DFT results

Formula, Symmetry, Case, Method, Cleavage energy [J/m2]
BiSbSeTe2, "P2/m, monoclinic", "atomically thin sheet, 3 layers", r2SCAN+D3(BJ), 0.30
ordered In0.5Ga0.5S0.5Se0.5, "R3m, rhombohedral", "atomically thin sheet, 1 layer", PET-MAD-S 1.6+D3(BJ) (machine-learned potential), 0.31
BiSbSe3, "R3m, rhombohedral", "atomically thin sheet, 2 layers", SevenNet-l3i5+D3(BJ) (machine-learned potential), 0.41
ordered Cd0.5Zn0.5Cl2, "C2/m, monoclinic", "atomically thin sheet, 2 layers", PBE+D3(BJ), 0.20
PbMnCl2I2, "P2/m, monoclinic", "atomically thin sheet, 2 layers", MACE-MPA-0+D3(BJ) (machine-learned potential), 0.23
indium(III) telluride, "R-3m, rhombohedral", "atomically thin sheet, 1 layer", vdW-DF-cx, 0.43
SnPtS2Se2, C2/m, "sheet, 2 layers", PBE+D3(BJ), 0.37
2H epsilon-gallium selenide, -, "atomically thin sheet, 4 layers", PET-MAD-S 1.6+D3(BJ) (machine-learned potential), 0.31
MoReS4, "Pm, monoclinic", "atomically thin sheet, 1 layer", PBE+D3(BJ), 0.58
γ-InSe, R3m, "sheet, 1 layer", PBE+D3(BJ), 0.30
SbScSeTe2, "R3m, rhombohedral", "atomically thin sheet, 1 layer", PBE+D3(BJ), 0.60
WMoO6, Pm, "sheet, 2 layers", rev-vdW-DF2, 0.32